Computed values

r²SCAN gives an O atom (bonded to 3 In and 1 Zn; 3.67 Å from the defect) at an O vacancy (charge +2; the missing O was bonded to 1 In, 1 Ga and 1 Zn; nearest metals In at 2.4 Å, Zn at 2.5 Å, Ga at 3.0 Å, Ga at 3.4 Å and Zn at 3.8 Å) in amorphous InGaZnO4 of low density (4.75 g/cm³) (remark: such values missed their lab check; a learned potential made the glass; includes a lasting rearrangement of the glass) a ¹⁷O NMR quadrupolar coupling parameter C_Q of 1.94 MHz and a quadrupolar asymmetry parameter η_Q of 0.59.